Simulation summary

formula, space group, system, method, result
Hf2 Se3 Te3 W1, Cm, pressurized to 4 GPa, rVV10, compression modulus 60 GPa
Cu1 In1 O3 Pb2 S1, P4/nmm, -, DFT (r2SCAN), directionally averaged hole effective mass (harmonic mean) 2.192 m₀; median optical transition energy 4.492 eV